DFT results

the gas-phase dissociation tBuBr⁻ (in loosely held pieces) → CH3CBr(CH2)CH3 + H⁻ (parent molecule: tert-butyl bromide) was studied in ωB97M-V//ωB97X-D3(BJ) (remark: not checked against measurements), where its dissociation energy at 0 K equals 4.08 eV.
Within ωB97M-V//ωB97X-D3(BJ), the gas-phase dissociation Rh(NH2)(OAc)2⁻ (rearranged) → Rh(OAc)2 + NH2⁻ (remark: not checked against measurements) is found to have a dissociation energy at 0 K of 3.31 eV.
the gas-phase dissociation SiMe3(OiPr)⁺ → SiMe2(OiPr) + CH3⁺ was studied in ωB97M-V//ωB97X-D3(BJ) (remark: not checked against measurements), where its dissociation energy at 0 K equals 4.72 eV.
Within ωB97M-V//ωB97X-D3(BJ), the gas-phase dissociation SiH3(iPr)⁺ → SiH2(iPr) + H⁺ (remark: not checked against measurements) is found to have a dissociation energy at 0 K of 8.14 eV.
Within ωB97M-V//ωB97X-D3(BJ), the gas-phase dissociation NEtMe⁺ (rearranged) → MeN=CH2⁺ + CH3 (parent molecule: ethylmethylaminyl radical) (remark: not checked against measurements) is found to have a dissociation energy at 0 K of 4.83 eV.
Within ωB97M-V//ωB97X-D3(BJ), gas-phase elimination of atomic fluorine from GeF3(OH)⁺ yielding GeF2(OH)⁺ (remark: not checked against measurements) is found to have a dissociation energy at 0 K of 1.96 eV.
the gas-phase dissociation CF3CH2⁻ → CH2=CF2 + F⁻ (parent molecule: 2,2,2-trifluoroethyl radical) was studied in ωB97M-V//ωB97X-D3(BJ) (remark: not checked against measurements), where its dissociation energy at 0 K equals 0.78 eV.
Within ωB97M-V//ωB97X-D3(BJ), removal of one neutral oxygen atom from gaseous HSO2⁻ to leave S(O)H⁻ (remark: not checked against measurements) is found to have a dissociation energy at 0 K of 5.08 eV.
the gas-phase dissociation Si(NMe2)3(OiPr)⁺ → Si(NMe2)3 + OiPr⁺ (rearranged) was studied in ωB97M-V//ωB97X-D3(BJ) (remark: not checked against measurements), where its dissociation energy at 0 K equals 3.68 eV.
Within ωB97M-V//ωB97X-D3(BJ), the gas-phase dissociation Ti(CH2SiMe3)Cl3⁻ → TiCl3⁻ + CH2SiMe3 (remark: not checked against measurements) is found to have a dissociation energy at 0 K of 2.61 eV.
the gas-phase dissociation Mg(allyl)2⁺ → Mg(allyl)⁺ + allyl was studied in ωB97M-V//ωB97X-D3(BJ) (remark: not checked against measurements), where its dissociation energy at 0 K equals 1.59 eV.
Within ωB97M-V//ωB97X-D3(BJ), the gas-phase dissociation FeF(CO)3⁻ → Fe(CO)3 + F⁻ (remark: not checked against measurements; spin-contaminated) is found to have a dissociation energy at 0 K of 3.40 eV.
the gas-phase dissociation BHF2⁺ (much stretched) → BHF⁺ + F was studied in ωB97M-V//ωB97X-D3(BJ) (remark: not checked against measurements; DFT may falsely share the charge between the ion's pieces), where its dissociation energy at 0 K equals 2.33 eV.
Within ωB97M-V//ωB97X-D3(BJ), the gas-phase dissociation YFCl2⁺ → YCl2⁺ + F (remark: not checked against measurements) is found to have a dissociation energy at 0 K of 2.88 eV.
gas-phase elimination of atomic hydrogen from RuH(PF3)4⁺ yielding Ru(PF3)4⁺ was studied in ωB97M-V//ωB97X-D3(BJ) (remark: not checked against measurements), where its dissociation energy at 0 K equals 2.95 eV.
Within ωB97M-V//ωB97X-D3(BJ), the gas-phase dissociation SiEtCl3⁺ → SiCl3⁺ + C2H5 (remark: not checked against measurements) is found to have a dissociation energy at 0 K of 1.55 eV.